Calculated properties

a short-circuited SrRuO3/BaTiO3/SrRuO3 (001) capacitor with a tetragonal P4mm film and SrO-terminated electrodes (17 cation planes thick, ending in TiO2, cubic perovskite SrRuO3 strained to fit the film, abrupt single-domain model, with Zr in place of all the outermost cations at its top interface, polarized away from the top interface, at the interface that the polarization points toward) was studied in r2SCAN+rVV10 (remark: not checked against measurements), where its areal density of contacts from the film's Ti to the electrode's Sr equals 25.4 per nm², its shortest length of contacts from the film's Ti to the electrode's Sr equals 3.40 Å, its mean length of contacts from the film's Ti to the electrode's Sr equals 3.40 Å, its areal density of contacts from the film's Ba to the electrode's Sr equals 6.4 per nm², its shortest length of contacts from the film's Ba to the electrode's Sr equals 3.97 Å and its mean length of contacts from the film's Ba to the electrode's Sr equals 3.97 Å.